Calculated properties

compound; space group; method; remark; result
tetragonal NbRh4Zn3; #123; DFT (r2SCAN); -; "stiffness coefficient c11 331 GPa; stiffness coefficient c12 117 GPa; stiffness coefficient c13 180 GPa; stiffness coefficient c33 275 GPa; stiffness coefficient c44 104 GPa; stiffness coefficient c66 71.1 GPa"
orthorhombic Sc6Mg5Sn; #65; DFT (r2SCAN); -; "stiffness coefficient c44 63.0 GPa; stiffness coefficient c55 63.6 GPa; stiffness coefficient c66 9.0 GPa"
Bi2ZnO4; C2/m; DFT (r2SCAN); -; stiffness coefficient c46 -2.5 GPa
monoclinic RuBiSb; #14; DFT (r2SCAN); -; "stiffness coefficient c11 184 GPa; stiffness coefficient c12 34.7 GPa; stiffness coefficient c13 72.2 GPa; stiffness coefficient c22 259 GPa; stiffness coefficient c23 80.9 GPa; stiffness coefficient c33 218 GPa"
tetragonal SrPdZnSb2; #129; DFT (r2SCAN); -; "stiffness coefficient c11 81.6 GPa; stiffness coefficient c12 54.9 GPa; stiffness coefficient c13 57.2 GPa; stiffness coefficient c33 88.9 GPa; stiffness coefficient c44 26.4 GPa; stiffness coefficient c66 23.7 GPa"
tetragonal Sc4Ag3Zn; #123; DFT (r2SCAN); -; "stiffness coefficient c11 119 GPa; stiffness coefficient c12 70.8 GPa; stiffness coefficient c13 71.2 GPa; stiffness coefficient c33 120 GPa; stiffness coefficient c44 54.3 GPa; stiffness coefficient c66 53.2 GPa"
monoclinic Sn3Te3Se; #11; r²SCAN+rVV10; -; "stiffness coefficient c11 57.0 GPa; stiffness coefficient c12 38.8 GPa; stiffness coefficient c13 13.4 GPa; stiffness coefficient c22 73.2 GPa; stiffness coefficient c23 22.3 GPa; stiffness coefficient c33 76.7 GPa"
Ag2Au3Ga; C2/c; DFT (r2SCAN); -; stiffness coefficient c46 5.1 GPa
monoclinic Ba6S5F; #12; r²SCAN+rVV10; -; "stiffness coefficient c11 74.8 GPa; stiffness coefficient c12 24.2 GPa; stiffness coefficient c13 32.4 GPa; stiffness coefficient c22 74.4 GPa; stiffness coefficient c23 32.5 GPa; stiffness coefficient c33 67.0 GPa"
niggliite (PtSn); -; DFT (r2SCAN); -; "stiffness coefficient c11 188 GPa; stiffness coefficient c12 136 GPa; stiffness coefficient c13 91.3 GPa; stiffness coefficient c33 311 GPa; stiffness coefficient c44 62.0 GPa"
monoclinic Rb(H2SO4)(HSO4); #14; DFT (r2SCAN); -; "stiffness coefficient c11 25.8 GPa; stiffness coefficient c12 9.2 GPa; stiffness coefficient c13 7.8 GPa; stiffness coefficient c22 32.7 GPa; stiffness coefficient c23 11.9 GPa; stiffness coefficient c33 30.5 GPa"
orthorhombic Nb6MoIr; #38; DFT (r2SCAN); -; "stiffness coefficient c11 313 GPa; stiffness coefficient c12 140 GPa; stiffness coefficient c13 193 GPa; stiffness coefficient c22 362 GPa; stiffness coefficient c23 135 GPa; stiffness coefficient c33 320 GPa"
orthorhombic VRhIrPt; #47; DFT (r2SCAN); -; "stiffness coefficient c44 209 GPa; stiffness coefficient c55 222 GPa; stiffness coefficient c66 217 GPa"
monoclinic Sc6GeAs2Se3; #12; DFT (r2SCAN); -; "stiffness coefficient c11 185 GPa; stiffness coefficient c12 34.5 GPa; stiffness coefficient c13 36.9 GPa; stiffness coefficient c22 161 GPa; stiffness coefficient c23 65.5 GPa; stiffness coefficient c33 155 GPa"
orthorhombic Sc3GeS2; #71; DFT (r2SCAN); -; "stiffness coefficient c11 173 GPa; stiffness coefficient c12 33.9 GPa; stiffness coefficient c13 71.9 GPa; stiffness coefficient c22 226 GPa; stiffness coefficient c23 31.5 GPa; stiffness coefficient c33 173 GPa"
tetragonal Ta3BC2; #139; DFT (r2SCAN); -; "stiffness coefficient c11 592 GPa; stiffness coefficient c12 215 GPa; stiffness coefficient c13 139 GPa; stiffness coefficient c33 658 GPa; stiffness coefficient c44 190 GPa; stiffness coefficient c66 286 GPa"
Tb2RhSi3; P63/mmc; DFT (r2SCAN); -; "stiffness coefficient c11 268 GPa; stiffness coefficient c12 88.6 GPa; stiffness coefficient c13 51.3 GPa; stiffness coefficient c33 153 GPa; stiffness coefficient c44 67.6 GPa"
CHLiO2; C2/c; r²SCAN+rVV10; elastically unstable; "stiffness coefficient c44 3.1 GPa; stiffness coefficient c55 6.3 GPa; stiffness coefficient c66 0.3 GPa; stiffness coefficient c15 -2.7 GPa; stiffness coefficient c25 1.3 GPa; stiffness coefficient c35 2.8 GPa"
tetragonal Hf2VAl; #123; DFT (r2SCAN); -; "stiffness coefficient c11 168 GPa; stiffness coefficient c12 108 GPa; stiffness coefficient c13 94.1 GPa; stiffness coefficient c33 169 GPa; stiffness coefficient c44 90.0 GPa; stiffness coefficient c66 88.0 GPa"
monoclinic Y3Co2Sn4; #12; DFT (r2SCAN); -; stiffness coefficient c46 7.4 GPa
HfNbO4; P21/c; DFT (r2SCAN); -; stiffness coefficient c46 -59.4 GPa
SrCa3Se4; P4/mmm; r²SCAN+rVV10; -; "stiffness coefficient c11 95.7 GPa; stiffness coefficient c12 41.2 GPa; stiffness coefficient c13 17.9 GPa; stiffness coefficient c33 120 GPa; stiffness coefficient c44 27.4 GPa; stiffness coefficient c66 50.7 GPa"
triclinic C20H24CuN2O4; #2; r²SCAN+rVV10; -; "stiffness coefficient c44 9.3 GPa; stiffness coefficient c55 11.7 GPa; stiffness coefficient c66 18.2 GPa; stiffness coefficient c14 1.6 GPa; stiffness coefficient c15 -0.3 GPa; stiffness coefficient c16 10.0 GPa"
orthorhombic Y6Ni2Al; #71; DFT (r2SCAN); -; "stiffness coefficient c11 89.4 GPa; stiffness coefficient c12 40.3 GPa; stiffness coefficient c13 51.4 GPa; stiffness coefficient c22 98.0 GPa; stiffness coefficient c23 35.0 GPa; stiffness coefficient c33 98.7 GPa"